Computed values

r2SCAN + T-matrix and Boltzmann transport gives Ce on Ga's site in ZnInGaO4 (R3m) (ordered model, charge +1, no free-carrier scattering, 1e20 defects/cm³) (remark: this method missed its lab check on dopants that give free carriers; the defect's scattering is probably a little low; the real, disordered material conducts heat much less well) an average rate of phonon scattering by defects at 0.5 THz of 0.021 ns⁻¹, an average rate of phonon scattering by defects at 1 THz of 0.43 ns⁻¹, an average rate of phonon scattering by defects at 1.5 THz of 4.2 ns⁻¹, an average rate of phonon scattering by defects at 2 THz of 48 ns⁻¹, an average rate of phonon scattering by defects at 3 THz of 72 ns⁻¹ and an average rate of phonon scattering by defects at 4 THz of 38 ns⁻¹.